First-principles data

Task: estimate the r²SCAN on r²SCAN+rVV10 geometries result for a surface Hf atom (bonded to 4 F and 4 O; 2.2 Å below the adsorbate-free surface's top heavy atom) beside intact adsorbed dicobalt hexacarbonyl tert-butylacetylene on fluorinated m-HfO2(-111) slab with 18.3 F atoms per nm² of surface (coverage 0.76 per nm²) (remark: the surface is metastable, as it has a lower form; a bond of the surface opens).
Answer: net Bader charge of the hafnium atom in the ground state 2.73 e